Simulation summary

rhombohedral Mg2Cr3GaS8 (R-3m, No. 166), neutral Cr on the Mg site (Cr_Mg), 28-atom cell by SOGGA (remark: not the ground state) -> total spin magnetic moment of the cell 21.97 Bohr magnetons, maximum local spin moment 3.403 Bohr magnetons
orthorhombic silicon(IV) sulfide (Ibam, No. 72), Ru incorporated on the Si sublattice (Ru_Si), 1 in 16 by MS-B86bl -> total spin magnetic moment of the cell 2 Bohr magnetons, maximum local spin moment 1.145 Bohr magnetons
triclinic Na2H2Ni3P2O10 (P-1, No. 2), As incorporated on the O sublattice (As_O) (site 3 of 4), 1 in 20 by GAM -> total spin magnetic moment of the cell 11 Bohr magnetons, maximum local spin moment 1.566 Bohr magnetons
tetragonal FeRh2S4 (I4_1/amd, No. 141), Br incorporated on the S sublattice (Br_S), 1 in 16 by HISS -> total spin magnetic moment of the cell 15 Bohr magnetons, maximum local spin moment 3.188 Bohr magnetons
hexagonal Mg2Mo3O8 (P6_3mc, No. 186), vanadium incorporated on the Mo sublattice, 1 in 6 by DSH -> total spin magnetic moment of the cell 1 Bohr magnetons, maximum local spin moment 1.436 Bohr magnetons
C54 RuAl2, Sr incorporated on the Ru sublattice (Sr_Ru), 1 in 8 by TASK (remark: doubtful) -> total spin magnetic moment of the cell 0.223 Bohr magnetons, maximum local spin moment 0.022 Bohr magnetons
In4Sn3O12 (P1), Mg substituting for In (site 3 of 4), 1 in 8 by LDA -> total spin magnetic moment of the cell 1 Bohr magnetons, maximum local spin moment 0.450 Bohr magnetons
tetragonal digallium trisulfide (I4_1md, No. 109), Ge incorporated on the Ga sublattice (Ge_Ga), 1 in 16 by optPBE-vdW -> total spin magnetic moment of the cell 0.999 Bohr magnetons, maximum local spin moment 0.178 Bohr magnetons
Ca2SnO4 (Pbam), Y substituting for Sn, 1 in 4 by r2SCAN -> total spin magnetic moment of the cell 1 Bohr magnetons, maximum local spin moment 0.336 Bohr magnetons
monoclinic TlZnCl3 (Cc, No. 9), neutral Cl-site vacancy (V_Cl) (site 3 of 3), 30-atom cell by PBEsol -> total spin magnetic moment of the cell 1 Bohr magnetons, maximum local spin moment 0.110 Bohr magnetons
monoclinic Hg4Zn2Se3Te3 (Pm, No. 6), Au incorporated on the Hg sublattice (Au_Hg) (site 4 of 4), 1 in 8 by LDA (remark: doubtful) -> total spin magnetic moment of the cell 0.210 Bohr magnetons, maximum local spin moment 0.028 Bohr magnetons
rhombohedral KNa2AsI6 (R3, No. 146), Ge incorporated on the As sublattice (Ge_As), 1 in 4 by r2SCAN+D3(BJ) -> total spin magnetic moment of the cell 1 Bohr magnetons, maximum local spin moment 0.171 Bohr magnetons
trigonal In2AlP3 (P3m1, No. 156), Cd incorporated on the In sublattice (Cd_In) (site 3 of 4), 1 in 16 by PBEsol (remark: doubtful: the moment doesn't fit the electron count, so bands are partly filled on this k-mesh) -> total spin magnetic moment of the cell 0.555 Bohr magnetons, maximum local spin moment 0.066 Bohr magnetons
trigonal Ba3MnGe2O8 (P-3m1, No. 164), neutral Ba-site vacancy (V_Ba) (23-fold site), 28-atom cell by r2SCAN -> total spin magnetic moment of the cell 8 Bohr magnetons, maximum local spin moment 4.067 Bohr magnetons
monoclinic indium orthoniobate (P2/c, No. 13), Lu incorporated on the Nb sublattice (Lu_Nb), 25% Lu by r2SCAN+rVV10 -> total spin magnetic moment of the cell 2 Bohr magnetons, maximum local spin moment 0.679 Bohr magnetons
hexagonal silver aluminium oxide (P6_3/mmc, No. 194), Li incorporated on the Al sublattice (Li_Al), 1 in 8 by HLE16 -> total spin magnetic moment of the cell 2.001 Bohr magnetons, maximum local spin moment 0.283 Bohr magnetons
KNaSmTaO5 (P4/nmm), Cd substituting for Na, 1 in 4 by r2SCAN -> total spin magnetic moment of the cell 21 Bohr magnetons, maximum local spin moment 5.032 Bohr magnetons
monoclinic ordered Mg0.25Cd0.25Zn0.5Te (Pm, No. 6), As incorporated on the Te sublattice (As_Te) (next to 1 Cd, 2 Mg and 1 Zn), 12.5% As by r2SCAN (remark: doubtful) -> total spin magnetic moment of the cell 0.182 Bohr magnetons, maximum local spin moment 0.041 Bohr magnetons
Hg3Te2Cl2 (I213), As substituting for Te, 1 in 8 by rev-vdW-DF2 -> total spin magnetic moment of the cell 0.998 Bohr magnetons, maximum local spin moment 0.222 Bohr magnetons
AuInCr4S8 (F-43m), neutral In-on-Cr antisite, 28-atom cell by AM05 -> total spin magnetic moment of the cell 20.96 Bohr magnetons, maximum local spin moment 3.059 Bohr magnetons
InGa3Al4Se8 (P3m1), Fe substituting for Ga (site 3 of 3), 1 in 9 by r2SCAN+rVV10 -> total spin magnetic moment of the cell 3 Bohr magnetons, maximum local spin moment 3.075 Bohr magnetons
orthorhombic LaTaN2O (Pmc2_1, No. 26), C incorporated on the N sublattice (C_N) (4-fold site), 1 in 16 by PBEsol -> total spin magnetic moment of the cell 1 Bohr magnetons, maximum local spin moment 0.368 Bohr magnetons
Y2InAlN4 (Pm), neutral In vacancy, 32-atom cell by vdW-DF -> total spin magnetic moment of the cell 3 Bohr magnetons, maximum local spin moment 0.589 Bohr magnetons
A15 V3Al, Ti incorporated on the Al sublattice (Ti_Al), 1 in 8 by HSE06 (remark: doubtful) -> total spin magnetic moment of the cell 15.23 Bohr magnetons